Simulation summary

Compound & Symmetry & System & Theory & Remark & Substitutional energy [eV] \\
\hline
Y4GaTeSe2 & P2/m, No. 10 & Al_Ga, 1 out of 4 & DFT (PBEsol) & - & 0.89 \\
CaZrTeO6 & P312, No. 149 & S_O, 1 out of 18 & DFT (PBEsol) & - & 2.87 \\
Fe4IrCoSi2 & P-4m2, No. 115 & Sn_Si, 1 out of 8 & SevenNet-l3i5 (machine-learned potential) & - & 2.05 \\
2H-MoTe2 & P63/mmc, No. 194 & Ca_Mo, 1 out of 8 & DFT-LDA & doubtful: it includes the strain energy of another functional's geometry & 1.15 \\
BaAuSbTe3 & P21/m, No. 11 & As_Te (next to 1 Au and 2 Sb), 1 out of 12 & mBEEF & - & 0.39 \\
Na2AgPbCl6 & R3, No. 146 & F_Cl (site 2 of 2), 1 out of 24 & DFT (PBEsol) & - & -1.44 \\
Hf2FeSi2 & C2/m, No. 12 & As_Si (next to 1 Fe, 7 Hf and 1 Si), 1 out of 12 & DFT (r2SCAN) & - & -0.03 \\
CaHBr2 & P-1, No. 2 & Cl_Br (site 2 of 2), 1 out of 16 & WC & doubtful: it includes the strain energy of another functional's geometry & -0.38 \\
Hf2Zr2C3 & P-1, No. 2 & B_C (next to 3 Hf and 3 Zr), 1 out of 12 & DFT (PBEsol) & - & 1.15 \\
Mg2CdHgTe4 & I-4, No. 82 & I_Te, 1 out of 16 & DFT (PBEsol) & doubtful & 0.23 \\
Mg3Cd2Zn3O8 & Pm, No. 6 & In_Zn (site 3 of 3), 1 out of 6 & vdW-DF2 & doubtful: it includes the strain energy of another functional's geometry & 0.45 \\
Mg3Zn5Se4Te4 & Pm, No. 6 & Cd_Zn (site 1 of 5), 1 out of 10 & vdW-DF3-opt2 & doubtful: it includes the strain energy of another functional's geometry & 0.12 \\
Ti5MnIr6 & Immm, No. 71 & Pt_Ir (13-fold site), 1 out of 12 & r2SCAN+rVV10 & - & 0.00 \\
YZr2Zn9 & C2/m, No. 12 & Nb_Zr, 1 out of 6 & DFT (r2SCAN) & - & 0.53 \\
Ti2Ni-type Hf2Rh & - & Zr_Hf (6-fold site), 1 out of 16 & optB88-vdW & doubtful: it includes the strain energy of another functional's geometry & 0.09 \\
ordered Cd0.75Hg0.25Te & I-42m, No. 121 & Bi_Cd (site 2 of 2), 1 out of 15 & r2SCAN+D3(BJ)-ATM & doubtful & 2.10 \\